| Compound | System | Theory | Shortest intermolecular Ga-C contact [Å] |
|---|---|---|---|
| solid Ga(C13H20N2O2)Cl (C13H20N2O2 has SMILES CC([O-])=CC(C)=NCCCN=C(C)C=C(C)[O-]) | P-1 phase, molecular solid, 2 formula units in each primitive cell | rev-vdW-DF2 | 4.24 |